Computed values

Y3MnCo8 [R3m], (0001) surface; r2SCAN; γ_surf 1.42 J m-2
CuAg5 [P4/mmm], (110) surface; r2SCAN; γ_surf 1.06 J m-2
Pt3CuZn4 [I4/mmm], (112) surface; r2SCAN; γ_surf 1.56 J m-2
CaAgIn4 [Cmcm], (100) surface; r2SCAN; γ_surf 0.63 J m-2
ordered ZnSiSb0.5As1.5 [C2], (30-1) surface; r2SCAN+rVV10; γ_surf 0.87 J m-2
La9InTe14 [P1], (1-10) surface; r2SCAN+rVV10 (remark: may be polar); γ_surf 0.56 J m-2
ordered HgTe0.8S0.2 [Imm2], (100) surface; r2SCAN+rVV10; γ_surf 0.26 J m-2
VFeSi [P-62m], (120) surface; r2SCAN; γ_surf 2.46 J m-2